crystal	symmetry	case	functional	remark	result
C6H5Ag2ClO5S	P2_1/c, #14	-	r2SCAN+rVV10	-	exfoliation energy without relaxing the layer 27.7 meV/Å²; layer spacing in the crystal 9.31 Å; shortest contact between layers 1.84 Å
hafnon (HfSiO4)	-	missing O atom	HSE06	another spin is within 0.1 eV	net spin moment (charge -2) 0 μB
C18H20Cu2I2N2O4S2	P-1, #2	(01-2) slab, top layer H, then H, O, C, H, H, HI, CH, H, C2OH and CNS, from the bulk band edges	r2SCAN+rVV10	-	electron affinity 4.41 eV
C15 ZrIr2	-	(311) slab, top layer a half layer of Ir, then Zr	r2SCAN	-	tensile surface stress averaged over directions 2.8 N/m
La4Cu6MnS10	P-1, #2	(1-13) slab, top layer a half layer of S, then a half layer of S and La	r2SCAN	-	moment within spheres of topmost atoms (Mn) 4.18 μB
CuBeGaSe3	Cm, #8	(010) slab, top layer CuBeGaSe3, then CuBeGaSe3, from the bulk band edges	HSE06	-	electron affinity 3.58 eV
Ba7Zr(BO3)6	R-3	K on Ba's site, site 18f at 0.04 0.47 0.31	DD-RSH-CAM	further charges may be stable	transition level above valence band (0/-1) 2.19 eV; transition level below conduction band (0/-1) 5.64 eV
KGeO(PO4)	Pna2_1, #33	As incorporated on the Ge sublattice, 4a site at (0.25, 0.75, 0.81)	r2SCAN with HSE06 band edges	further charges may be stable	zero phonon line (hole capture at charge -1) 3.77 eV; relaxation energy (hole capture at charge -1) 1.33 eV; mean phonon energy (hole capture at charge -1) 77 meV; lower bound on the Huang Rhys factor (hole capture at charge -1) 17.2; classical barrier to nonradiative capture (hole capture at charge -1) 1.11 eV; emission peak if radiative (hole capture at charge -1) 2.43 eV
MoOF	C2/m, #12	-	r2SCAN+U+rVV10	-	layer electron affinity 2.60 eV; layer net moment 3 μB per formula unit; layer thickness between outermost nuclei 1.90 Å; layer spacing in the crystal 3.89 Å; shortest contact between layers 2.84 Å
Cu2SiS3	Cmc2_1, #36	Cu_i migration, ion charge: 1, path: the easiest	r2SCAN on a learned potential's paths	-	migration barrier 0.11 eV
Ba2In2O5	Pmm2, #25	(100) slab, top layer Ba2O2, then In2O3, from the bulk band edges	HSE06	-	ionization energy 3.04 eV
magnesite (MgCO3)	R-3c, #167	interstitial Mg	r2SCAN with HSE06 band edges	further charges may be stable	zero phonon line (electron capture at charge +2) 3.91 eV; relaxation energy (electron capture at charge +2) 2.18 eV; mean phonon energy (electron capture at charge +2) 79 meV; lower bound on the Huang Rhys factor (electron capture at charge +2) 27.7; classical barrier to nonradiative capture (electron capture at charge +2) 0.34 eV; emission peak if radiative (electron capture at charge +2) 1.72 eV
Zn2GeAs3	Cc, #9	(010) slab, top layer Zn2As2, then ZnGeAs2	r2SCAN	-	work function 4.73 eV
HgGa4As4Se	R3m	-	r2SCAN+rVV10	-	volume 23.6 Å³/atom
pyrochlore Gd2Ti2O7	-	(110) slab, top layer a half layer of GdTi, then 2 O, from the bulk band edges	HSE06	-	ionization energy 6.88 eV
Y0.233Ca0.767Ge	Cmcm, #63	substitutionally disordered alloy	r2SCAN	-	volume 24.1 Å³/atom
tetragonal SnO	P4/nmm, #129	Al_i migration, charge state +1	r2SCAN	r2SCAN's barrier changed by +0.39 eV from the smaller supercell to the larger, so it may not be converged in the cell's size	migration barrier (within the (0 0 1) plane) 1.90 eV
type-II clathrate Ge	-	Ga on a lattice site, 96g position, fractional coordinates 0.07, 0.07, 0.37, growth environment where the defect forms most readily	r2SCAN with HSE06 band edges	-	formation energy with Fermi level in mid gap 0.54 eV
bixbyite In2O3	Ia-3	Ti on In's site next to interstitial H	HSE06	shallow levels aren't counted	only stable charge 2 e
alpha-Al2O3	R-3c, #167	Na incorporated on the Al sublattice	r2SCAN with HSE06 band edges	further charges may be stable	zero phonon line (electron capture at charge -1) 5.57 eV; relaxation energy (electron capture at charge -1) 1.48 eV; mean phonon energy (electron capture at charge -1) 86 meV; lower bound on the Huang Rhys factor (electron capture at charge -1) 17.3; classical barrier to nonradiative capture (electron capture at charge -1) 2.83 eV; emission peak if radiative (electron capture at charge -1) 4.09 eV
Ta2PdTe6	C2/m, #12	-	r2SCAN+rVV10	-	exfoliation energy 21.7 meV/Å²; exfoliation energy 89 meV/atom; layer states at Fermi level 0.20 per eV per atom; layer band overlap 0.22 eV; layer work function 4.84 eV
CuCd2GaTe4	I-42m, #121	(101) slab, top layer a half layer of Cu, then Te, from the bulk band edges	r2SCAN+rVV10	-	electron affinity 4.23 eV
wurtzite InP	P6_3mc, #186	missing P atom, in the growth environment that most promotes this defect	r2SCAN+rVV10 with HSE06 band edges	further charges may be stable	formation energy with Fermi level at valence band top (charge -3) 6.59 eV
SrLaIr	P3m1, #156	-	r2SCAN+rVV10	-	computed band gap with spin-orbit coupling 0.00 eV